Compound, Space group, Case, Method, Remark, Result
zinc-blende AlAs, F-43m, "interstitial P, charge -1, no free-carrier scattering, 1e20 defects/cm³", PBEsol (partly with r2SCAN force constants) + T-matrix and Boltzmann transport, "the same calculation in r2SCAN missed its lab check on dopants that give free carriers; the defect's scattering is probably a little low; from a small supercell, whose images affect the defect strongly", mean phonon-defect scattering rate (0.5 THz) 0.11 ns⁻¹; mean phonon-defect scattering rate (1 THz) 2.8 ns⁻¹; mean phonon-defect scattering rate (1.5 THz) 38 ns⁻¹; mean phonon-defect scattering rate (2 THz) 120 ns⁻¹; mean phonon-defect scattering rate (3 THz) 85 ns⁻¹; mean phonon-defect scattering rate (4 THz) 74 ns⁻¹
wurtzite ZnO, -, "Ag_Zn, charge state -1, free-carrier scattering neglected, defect concentration 1 × 10²⁰ cm⁻³", HSE06 (partly with r2SCAN force constants) + T-matrix and Boltzmann transport, the same calculation in r2SCAN missed its lab check on dopants that give free carriers; the defect's scattering is probably a little low, mean phonon-defect scattering rate (1.5 THz) 260 ns⁻¹; mean phonon-defect scattering rate (2 THz) 33 ns⁻¹; mean phonon-defect scattering rate (3 THz) 57 ns⁻¹; mean phonon-defect scattering rate (4 THz) 59 ns⁻¹
ZnInGaO4, #160, "Ta_Zn, ordered host, 1×10²⁰ defects per cm³ in charge state +3, excluding free-carrier scattering", r2SCAN + T-matrix and Boltzmann transport, "this method missed its lab check on dopants that give free carriers; the defect's scattering is probably a little low; the real, disordered material conducts heat much less well", mean phonon-defect scattering rate (0.5 THz) 0.076 ns⁻¹; mean phonon-defect scattering rate (1 THz) 1.8 ns⁻¹
wurtzite GaN, #186, "Al_i, charge state +1, free-carrier scattering neglected, defect concentration 1 × 10²⁰ cm⁻³", r2SCAN + T-matrix and Boltzmann transport, this method missed its lab check on dopants that give free carriers; the defect's scattering is probably a little low, mean phonon-defect scattering rate (1 THz) 0.31 ns⁻¹; mean phonon-defect scattering rate (1.5 THz) 6.5 ns⁻¹; mean phonon-defect scattering rate (2 THz) 230 ns⁻¹; mean phonon-defect scattering rate (3 THz) 17 ns⁻¹; mean phonon-defect scattering rate (4 THz) 83 ns⁻¹; mean phonon-defect scattering rate (6 THz) 99 ns⁻¹